formula	case	functional	remark	lowest-formation-energy charge state with the Fermi level at the valence band edge of amorphous In2O3 [e]	defect charge state with the Fermi level at the conduction band edge of amorphous In2O3 [e]
interstitial O near the interface of amorphous HfO2 on amorphous In2O3	5.0 Å into the amorphous In2O3 from interface 2, bonded to 2 In + 1 O at charge +2, bonded to 3 In at charge -2	r2SCAN meta-GGA	one site in one model; shallow levels aren't counted; includes a wider rearrangement of the stack; the defect moves or rebonds away from this site; its depth differs with its charge	2	0.00